At the HSE06+SOC level, BiZnO3 [R3] shows a undoped conductivity over relaxation time (a, 900 K) of 0.0012 ×10¹⁸ per Ω m s and a undoped conductivity over relaxation time (c, 900 K) of 0.0019 ×10¹⁸ per Ω m s. According to HSE06+SOC, Sr4SbNTe [Cmcm] has a undoped conductivity over relaxation time (600 K) of 8.2e-05 ×10¹⁸ per Ω m s and a undoped conductivity over relaxation time (900 K) of 0.0054 ×10¹⁸ per Ω m s. According to HSE06+SOC, Ta2PdS6 [C2/m] has a undoped conductivity over relaxation time (best conducting, 300 K) of 0.041 ×10¹⁸ per Ω m s, a undoped conductivity over relaxation time (best conducting, 600 K) of 2.1 ×10¹⁸ per Ω m s, a undoped conductivity over relaxation time (best conducting, 900 K) of 9.2 ×10¹⁸ per Ω m s, a undoped conductivity over relaxation time (second, 300 K) of 0.0051 ×10¹⁸ per Ω m s, a undoped conductivity over relaxation time (second, 600 K) of 0.26 ×10¹⁸ per Ω m s and a undoped conductivity over relaxation time (second, 900 K) of 1.1 ×10¹⁸ per Ω m s. At the r2SCAN+SOC level, Ca2AuN [Cmcm] (remark: The undoped crystal's own electrons and holes change the coefficient by 10 μV/K or more up to 10²⁰ per cm³ at 300 K, up to 10²⁰ at 600 K and up to 10²¹ at 900 K, and the second set's often at heavier doping and lower temperature too. Those values, of which some even have their sign reversed, hang on the overlap, and on giving electrons and holes the same relaxation time. r2SCAN can close a real gap. HSE06 gives these bands no gap) shows a undoped conductivity over relaxation time (a, 300 K) of 45 ×10¹⁸ per Ω m s, a undoped conductivity over relaxation time (a, 600 K) of 73 ×10¹⁸ per Ω m s, a undoped conductivity over relaxation time (a, 900 K) of 100 ×10¹⁸ per Ω m s, a undoped conductivity over relaxation time (b, 300 K) of 0.69 ×10¹⁸ per Ω m s, a undoped conductivity over relaxation time (b, 600 K) of 0.93 ×10¹⁸ per Ω m s and a undoped conductivity over relaxation time (b, 900 K) of 1.4 ×10¹⁸ per Ω m s.